gaseous Zr(SiCl3)Cl3⁻, doublet, anion of: trichloro(trichlorosilyl)zirconium / ωB97X-D3(BJ) / maximum Cl–Zr–Si valence angle 115 deg
gaseous Zr(SiMe3)Cl3⁻, doublet, anion of: trichloro(trimethylsilyl)zirconium / ωB97X-D3(BJ) / maximum Cl–Zr–Si valence angle 116 deg